Simulation summary

According to detailed balance with unit sticking on r2SCAN+rVV10//rev-vdW-DF2, AlH2Cp adsorbed on Al/Co-terminated CoAl(110) (remark: the same calculation in rev-vdW-DF2 missed its lab check on binding energies; the slab's lower magnetic state isn't used) has a log10 of the desorption rate constant in s⁻¹ at 200 °C of -28.9, a log10 of the desorption rate constant in s⁻¹ at 300 °C of -20.5 and a log10 of the desorption rate constant in s⁻¹ at 400 °C of -14.6.